First-principles data

At the LDA level, MoSeTe (space group P3m1) (biaxial ε_∥ = +0.75%, (0001) plane) (remark: doubtful: the gap is so narrow that the bands may be crossed or inverted) shows a calculated minimum direct energy gap of 0.265 eV.

According to HSE06@PBE, Pb6Cd2S3Se5 (space group Pm) has a calculated minimum direct energy gap of 0.926 eV.